Calculations on cubic ZrCu2Zn in Fm-3m with DFT-r2SCAN (remark: metallic, and in good metals electrons carry most of the heat) yield a Wiedemann–Franz electronic thermal conductivity at 300 K of 36 W/mK, a B/G ratio of 2.77, a longitudinal elastic wave velocity (vl) of 5.02 km s⁻¹, a vt of 2.48 km s⁻¹, a Debye-averaged speed of sound of 2.78 km s⁻¹, a Debye temperature θD of 339 K and an amorphous limit of the lattice thermal conductivity of 0.93 W/mK.